Calculated properties

Within rev-vdW-DF2 with HSE06 band edges, F on Se's site in Ge4Se3S in P-1 (an ordered alloy, on the 2i site with 3 Ge neighbours at a mean 2.57 Å, with the pure elements as reservoirs) (remark: not checked against measurements) is found to have a defect formation energy with EF halfway between the VBM and CBM of -1.56 eV and a thermodynamically stable charge state at EF = E_VBM + Eg/2 of 1 e.
Within HSE06, a P-for-O substitution in sinoite (disilicon dinitride oxide) (chemical potentials referenced to the elemental phases) (remark: not checked against measurements) is found to have a defect formation energy with EF halfway between the VBM and CBM of 6.62 eV, a thermodynamically stable charge state at EF = E_VBM + Eg/2 of -1 e, a defect formation energy of the +3 charge state for EF at the valence band edge of 4.68 eV, a defect formation energy of the +2 charge state for EF at the valence band edge of 5.22 eV, a defect formation energy of the +1 charge state for EF at the valence band edge of 5.76 eV and a defect formation energy of the 0 charge state for EF at the valence band edge of 6.96 eV.
Within rev-vdW-DF2 with HSE06 band edges, a P-for-S substitution in CdI2-type hafnium(IV) sulfide (chemical potentials referenced to the elemental phases) (remark: not checked against measurements) is found to have a defect formation energy with EF halfway between the VBM and CBM of 2.37 eV and a thermodynamically stable charge state at EF = E_VBM + Eg/2 of -1 e.
Within rev-vdW-DF2 with HSE06 band edges, Ga on Pb's site in Pb2ZrTiO6 in R3m (on the 3a site with 9 O neighbours at a mean 2.77 Å, with the pure elements as reservoirs) (remark: not checked against measurements) is found to have a defect formation energy with EF halfway between the VBM and CBM of 0.73 eV and a thermodynamically stable charge state at EF = E_VBM + Eg/2 of 1 e.
A N-for-C substitution in 4H-carborundum (at the 2b position with 4 silicon neighbors averaging 1.88 Å away, atoms exchanged with the elements in their pure form) was studied in HSE06 (remark: not checked against measurements), where its defect formation energy with EF halfway between the VBM and CBM equals -1.10 eV, its thermodynamically stable charge state at EF = E_VBM + Eg/2 equals 1 e and its defect formation energy of the +1 charge state for EF at the valence band edge equals -2.67 eV.
Within r2SCAN with HSE06 band edges, an Al-for-Ti substitution in anatase (titanium(IV) oxide) (chemical potentials referenced to the elemental phases) (remark: not checked against measurements) is found to have a defect formation energy with EF halfway between the VBM and CBM of 2.11 eV and a thermodynamically stable charge state at EF = E_VBM + Eg/2 of -1 e.
Within r2SCAN with HSE06 band edges, a Cr-for-Zr substitution in ferroelectric orthorhombic zirconium(IV) oxide (chemical potentials referenced to the elemental phases) (remark: not checked against measurements) is found to have a defect formation energy with EF halfway between the VBM and CBM of 5.23 eV and a thermodynamically stable charge state at EF = E_VBM + Eg/2 of -1 e.
A Cu-for-Al substitution in α-aluminum(III) oxide (chemical potentials referenced to the elemental phases) was studied in rev-vdW-DF2 with HSE06 band edges (remark: not checked against measurements), where its defect formation energy with EF halfway between the VBM and CBM equals 6.48 eV and its thermodynamically stable charge state at EF = E_VBM + Eg/2 equals -1 e.
Within rev-vdW-DF2 with HSE06 band edges, a Si-for-Zn substitution in zinc monoxide (chemical potentials referenced to the elemental phases) (remark: not checked against measurements) is found to have a defect formation energy with EF halfway between the VBM and CBM of -4.33 eV and a thermodynamically stable charge state at EF = E_VBM + Eg/2 of 2 e.
Within r2SCAN with HSE06 band edges, a Si-for-Mg substitution in rutile magnesium difluoride (chemical potentials referenced to the elemental phases) (remark: an unsure finite-size correction; not checked against measurements) is found to have a defect formation energy with EF halfway between the VBM and CBM of 3.10 eV and a thermodynamically stable charge state at EF = E_VBM + Eg/2 of 2 e.
Within rev-vdW-DF2 with HSE06 band edges, a Gd-for-Sn substitution in rutile tin(IV) oxide in P42/mnm (chemical potentials referenced to the elemental phases) (remark: the guest's 4f shell is frozen; not checked against measurements) is found to have a defect formation energy with EF halfway between the VBM and CBM of -1.84 eV and a thermodynamically stable charge state at EF = E_VBM + Eg/2 of -1 e.
Within rev-vdW-DF2 with HSE06 band edges, a N interstitial in tetragonal barium metatitanate (chemical potentials referenced to the elemental phases) (remark: the perfect host is probably unstable at 0 K; a lower state may be missing; not checked against measurements) is found to have a defect formation energy with EF halfway between the VBM and CBM of 4.28 eV and a thermodynamically stable charge state at EF = E_VBM + Eg/2 of 2 e.
A H interstitial in ordered In0.75Al0.25As in P-43m (ordered compound, μi set to the pure elements) was studied in rev-vdW-DF2 with HSE06 band edges (remark: a lower state may be missing; not checked against measurements), where its defect formation energy with EF halfway between the VBM and CBM equals 0.98 eV and its thermodynamically stable charge state at EF = E_VBM + Eg/2 equals 1 e.
A H-for-O substitution in ordered Hf0.5Zr0.5O2 in P21 (ordered alloy, lattice site 2a, coordination shell Zr ×2, Hf ×1, O ×1 at avg. 2.21 Å, μi = μi(pure element)) was studied in HSE06 (remark: not checked against measurements), where its defect formation energy with EF halfway between the VBM and CBM equals 3.78 eV, its thermodynamically stable charge state at EF = E_VBM + Eg/2 equals 1 e, its defect formation energy of the +1 charge state for EF at the valence band edge equals 0.90 eV and its defect formation energy of the -1 charge state for EF at the valence band edge equals 10.85 eV.
Within r2SCAN+rVV10 with HSE06 band edges, a Bi-for-S substitution in 2H-moly disulfide (chemical potentials referenced to the elemental phases) (remark: not converged with the cell's size; not checked against measurements) is found to have a defect formation energy with EF halfway between the VBM and CBM of 2.33 eV and a thermodynamically stable charge state at EF = E_VBM + Eg/2 of -1 e.
A Cr interstitial in tellurobismuthite (dibismuth tritelluride) (chemical potentials referenced to the elemental phases) was studied in r2SCAN+rVV10 with HSE06 band edges (remark: a lower state may be missing; not checked against measurements), where its defect formation energy with EF halfway between the VBM and CBM equals 0.33 eV and its thermodynamically stable charge state at EF = E_VBM + Eg/2 equals 2 e.